SrPtO₃ in R-3, No. 148 | r2SCAN | ρ_calc 7.80 g/cm³ | energy relative to competing phases 103 meV atom⁻¹ | cohesive energy of the solid 4.82 eV/atom
ScFeH7 in R3m | PBE | ρ_calc 2.82 g/cm³ | energy relative to competing phases 20 meV atom⁻¹ | cohesive energy of the solid 2.98 eV/atom
Cs₂Ag₂ZrTe₄ in P4₂/mcm, No. 132 | PBE | ρ_calc 5.20 g/cm³ | energy relative to competing phases -56 meV atom⁻¹ | cohesive energy of the solid 3.30 eV/atom
CsMo₂I₂Br₅ in I-42d, No. 122 | r2SCAN+U+rVV10 | ρ_calc 4.92 g/cm³ | energy relative to competing phases 79 meV atom⁻¹
K₂TaTlPo₄ in I-42m, No. 121 | r2SCAN+rVV10 | ρ_calc 6.94 g/cm³ | energy relative to competing phases 23 meV atom⁻¹ | cohesive energy of the solid 3.30 eV/atom
AlPS in P213 | PBE | ρ_calc 2.89 g/cm³ | energy relative to competing phases 143 meV atom⁻¹ | cohesive energy of the solid 3.91 eV/atom
caesium chromium tribromide in P4/mbm, No. 127 | r2SCAN+U+rVV10 | ρ_calc 4.65 g/cm³ | energy relative to competing phases 22 meV atom⁻¹ | density of states at the Fermi level 0.06 per eV per atom
LaGeO2N in C2/c, no spin | PBE | ρ_calc 5.61 g/cm³ | cohesive energy of the solid 5.82 eV/atom
Ta4As2Te3 in R3m | r2SCAN+rVV10 | ρ_calc 10.92 g/cm³ | energy relative to competing phases 98 meV atom⁻¹ | cohesive energy of the solid 5.65 eV/atom | density of states at the Fermi level 0.17 per eV per atom
Ta₂TcRh in Fm-3m, No. 225 | r2SCAN | ρ_calc 14.64 g/cm³ | cohesive energy of the solid 7.30 eV/atom | density of states at the Fermi level 0.65 per eV per atom
α-TiCu₄ | PBE | ρ_calc 7.86 g/cm³ | energy relative to competing phases 6 meV atom⁻¹ | cohesive energy of the solid 3.96 eV/atom | density of states at the Fermi level 0.46 per eV per atom
Lu₄O₅S in P2/m, No. 10 | r2SCAN | ρ_calc 9.14 g/cm³ | cohesive energy of the solid 7.02 eV/atom
ReOsIr in Pnma, No. 62 | PBE | ρ_calc 21.73 g/cm³ | energy relative to competing phases -44 meV atom⁻¹ | cohesive energy of the solid 8.04 eV/atom | density of states at the Fermi level 0.59 per eV per atom
AcBiFe2O6 in Imm2 | r2SCAN+U | ρ_calc 8.36 g/cm³ | energy relative to competing phases 10 meV atom⁻¹
Rb₂GeBr₆ in Fm-3m, No. 225 | r2SCAN+rVV10 | ρ_calc 4.29 g/cm³ | energy relative to competing phases -4 meV atom⁻¹ | cohesive energy of the solid 2.88 eV/atom
Li₈Sb₂S₇ in P2, No. 3 | r2SCAN | ρ_calc 2.39 g/cm³ | energy relative to competing phases 71 meV atom⁻¹ | cohesive energy of the solid 3.36 eV/atom
Zn2Sn2SbP3 in R3m | r2SCAN | ρ_calc 4.90 g/cm³ | energy relative to competing phases 79 meV atom⁻¹ | cohesive energy of the solid 2.93 eV/atom | density of states at the Fermi level 0.03 per eV per atom
TiV₂Cr in F-43m, No. 216 | PBE | ρ_calc 6.10 g/cm³ | energy relative to competing phases 103 meV atom⁻¹ | cohesive energy of the solid 4.98 eV/atom | density of states at the Fermi level 1.64 per eV per atom
vacancy-ordered double perovskite cesium hexabromohafnate | r2SCAN+rVV10 | ρ_calc 4.92 g/cm³ | energy relative to competing phases -103 meV atom⁻¹ | cohesive energy of the solid 3.83 eV/atom
NaYTe₂ in R-3m, No. 166 | r2SCAN | ρ_calc 4.80 g/cm³ | energy relative to competing phases -103 meV atom⁻¹ | cohesive energy of the solid 4.02 eV/atom
Na3SbS4 in Pban | r2SCAN | ρ_calc 2.54 g/cm³ | cohesive energy of the solid 2.99 eV/atom
Rb₂BeP₂ in Cmc2₁, No. 36 | r2SCAN+rVV10 | ρ_calc 3.22 g/cm³ | energy relative to competing phases 35 meV atom⁻¹ | cohesive energy of the solid 3.06 eV/atom
α-cristobalite silicon(IV) oxide | r2SCAN | ρ_calc 2.32 g/cm³ | energy relative to competing phases 7 meV atom⁻¹ | cohesive energy of the solid 6.46 eV/atom [experiment: density = 2.26 g/cm³ (cristobalite, X-ray density, phase in fly ash sintered at 1200 C, X-ray diffraction), cohesive energy = 1855.3 kJ/mol (α-cristobalite, 298 K, enthalpy of atomisation from thermochemical data)]
YCr₄P₂ in P4₂/mnm, No. 136 | r2SCAN | ρ_calc 5.56 g/cm³ | energy relative to competing phases 97 meV atom⁻¹ | cohesive energy of the solid 4.16 eV/atom | density of states at the Fermi level 0.32 per eV per atom
Rb₂HgI₄ in P2₁, No. 4 | r2SCAN+rVV10 | ρ_calc 4.69 g/cm³ | cohesive energy of the solid 2.31 eV/atom
Li₆PN in R-3m, No. 166 | r2SCAN+rVV10 | ρ_calc 1.53 g/cm³ | energy relative to competing phases 112 meV atom⁻¹ | cohesive energy of the solid 2.77 eV/atom
La₃Te₂I₂ in R-3m, No. 166 | vdW-DF3-opt2 | ρ_calc 6.03 g/cm³ | energy relative to competing phases 16 meV atom⁻¹ | density of states at the Fermi level 0.81 per eV per atom
La₂SnTe₃ in P-4m2, No. 115 | r2SCAN+rVV10 | ρ_calc 6.83 g/cm³ | energy relative to competing phases 39 meV atom⁻¹ | cohesive energy of the solid 4.77 eV/atom
ilmenite-type CuVO₃ in R-3, No. 148 | PBE | ρ_calc 5.28 g/cm³ | energy relative to competing phases 44 meV atom⁻¹ | cohesive energy of the solid 5.36 eV/atom
BaZnSn in P6₃/mmc, No. 194 | r2SCAN | ρ_calc 5.61 g/cm³ | energy relative to competing phases -27 meV atom⁻¹ | cohesive energy of the solid 2.89 eV/atom | density of states at the Fermi level 0.16 per eV per atom
K₉Pb in P6₃/m, No. 176 | r2SCAN | ρ_calc 1.39 g/cm³ | energy relative to competing phases 70 meV atom⁻¹ | cohesive energy of the solid 1.05 eV/atom | density of states at the Fermi level 0.37 per eV per atom
Li₂CrMoO₄ in Imma, No. 74 | r2SCAN+U | ρ_calc 4.93 g/cm³